Computed values

FeRh2Co (I-4m2); MACE-MPA-0 (machine-learned potential); shear modulus (Hill average) 99.74 GPa; Young's modulus (Hill average) 258.2 GPa; elastic constant C11 293.4 GPa; elastic constant C12 188.5 GPa; elastic constant C13 154.2 GPa; elastic constant C33 306.6 GPa
AgCuSb (I4/mmm); PET-OMAD-S (machine-learned potential); volume 18.1 Å³/atom
W8Mo (I4/mmm); r2SCAN+SOC; density of states within about 0.2 eV of the Fermi level 0.386 states/eV per atom
Ca2ZnNSb (P21/m); MS-B86bl (remark: doubtful: it includes the strain energy of another functional's geometry); formation energy -0.70 eV/atom
Ru3GeSi2 (P4/mmm), neutral Ru-on-Si antisite, 24-atom cell, from the pure elements; PET-OMAD-S (machine-learned potential); formation energy 2.56 eV
Ga4AlP3As2 (R3m), (11-20) surface, 5.9 Å film; MACE-MPA-0 (machine-learned potential); surface energy 0.68 J/m2
antimony selenide iodide (SbSeI) (P21/c), Br on the I site (Br(I)), sublattice concentration 1/12; SevenNet-0+D3(BJ) (machine-learned potential); substitution energy -0.20 eV
V3Cr5 (Im-3m), neutral vanadium antisite on the Cr site (next to 8 Cr), 32-atom host supercell, Cr-rich regime; HSE06 (remark: doubtful: it includes the strain energy of another functional's geometry); formation energy -2.62 eV
HfO2 (P42/nmc), V substituting for Hf, 25% V; PBEsol+DMFT; largest lasting moment of a d shell in the paramagnet 0.990 μB; largest instantaneous moment of a d shell 1.546 μB
AgSb3 (R-3m); PBEsol; formation energy 0.08 eV/atom
NaLa2FeO6 (R-3), Co on the Fe site (Co(Fe)), sublattice concentration 1/4; HSE06 (remark: doubtful); computed widest gap near the Fermi level 2.081 eV
MoCoNi2Si5 (Imm2), (100) surface, 7.6 Å film; LDA; density of states within about 0.2 eV of the Fermi level 0.496 states/eV per atom
Pb5SSe4 (I4/m), (110) surface, 13.6 Å film; WC; ionization potential 4.70 eV
Hf5Nb3In4 (Cm); PBEsol (remark: doubtful: it relaxed to a cell whose proportions differ from the given one's by over 8%); longitudinal speed of sound in a polycrystal 4.058 km/s; transverse speed of sound in a polycrystal 1.966 km/s; elastic Debye temperature 242.0 K
RaMg2S3 (Immm); PBEsol; bulk modulus 57 GPa
Ca8BiSbTe4Br2 (C222); BLYP+D3(BJ) (remark: doubtful: it includes the strain energy of another functional's geometry); formation energy -1.81 eV/atom